## Pd6Ge2Sb (P31m), Pb substituting for Sb, 1 in 6
BEEF-vdW results
electronic DOS in a window of about ±0.4 eV centered on the Fermi energy: 0.222 states/eV per atom

## NiTa2S6, neutral Ta vacancy in a sheet, 27-atom cell
DFT (LDA) results
electronic DOS in a window of about ±0.4 eV centered on the Fermi energy: 0.203 states/eV per atom

## GaNi₂Ti₂ (P4/mbm, no. 127)
HSEsol results
electronic DOS in a window of about ±0.4 eV centered on the Fermi energy: 0.399 states/eV per atom

## C₃Cr₂La₂ (C2/m, no. 12), iron-for-chromium substitution, 1 out of 8
DFT-r2SCAN results
electronic DOS in a window of about ±0.4 eV centered on the Fermi energy: 0.655 states/eV per atom

## La₂Sn₅ (P2/m, no. 10)
DFT-r2SCAN results
electronic DOS in a window of about ±0.4 eV centered on the Fermi energy: 0.458 states/eV per atom

## AsGe₃LaRh₆ (P-6m2, no. 187), bismuth-for-germanium substitution, 1 out of 9
DFT-PBEsol results
electronic DOS in a window of about ±0.4 eV centered on the Fermi energy: 0.415 states/eV per atom

## Ag₂AsS₄Zn (I-4, no. 82), neutral silver vacancy (site 1 of 2), simulation box of 32 atoms
HSE12s results
electronic DOS in a window of about ±0.4 eV centered on the Fermi energy: 0.298 states/eV per atom

## HfNW (P3m1, no. 156), neutral tungsten-on-hafnium antisite defect, simulation box of 27 atoms
r2SCAN+SOC results
electronic DOS in a window of about ±0.4 eV centered on the Fermi energy: 0.384 states/eV per atom

## BaMgCu (P-62m)
DFT-PBEsol results
electronic DOS in a window of about ±0.4 eV centered on the Fermi energy: 0.681 states/eV per atom

## Co₈Ni (I4/mmm, no. 139), neutral cobalt vacancy (next to 10 Co and 2 Ni), simulation box of 27 atoms
DFT-PBEsol results
electronic DOS in a window of about ±0.4 eV centered on the Fermi energy: 1.141 states/eV per atom
electron spin polarization in an energy window around EF: -63.48 %
total magnetic moment per cell: 40.02 μ_B
maximum atom-resolved spin moment: 1.764 μ_B

## Ag₄Al₇Cu₂In (Pm, no. 6), pair in the close arrangement
vdW-DF-C09 results
electronic DOS in a window of about ±0.4 eV centered on the Fermi energy: 0.343 states/eV per atom

## Ag₃CaSr (Cmcm, no. 63), sodium-for-calcium substitution, 1 out of 6
DFT-PBEsol results
electronic DOS in a window of about ±0.4 eV centered on the Fermi energy: 0.443 states/eV per atom

## TiNbCSn (P-6m2), Pb substituting for Sn (next to 6 Nb and 6 Sn), 1 in 8
BEEF-vdW results
electronic DOS in a window of about ±0.4 eV centered on the Fermi energy: 0.568 states/eV per atom

## Pd₂SbSn₄ (R-3m, no. 166), silver-for-palladium substitution, 1 out of 8
HISS results
electronic DOS in a window of about ±0.4 eV centered on the Fermi energy: 0.337 states/eV per atom

## Ba₂O₉V₅ (P4/mmm, no. 123), sulfur-for-oxygen substitution (site 4 of 4), 1 out of 18
r2SCAN+rVV10 results
electronic DOS in a window of about ±0.4 eV centered on the Fermi energy: 0.374 states/eV per atom

## CaMg₆Y (P4/mmm, no. 123)
MS0 results
electronic DOS in a window of about ±0.4 eV centered on the Fermi energy: 0.654 states/eV per atom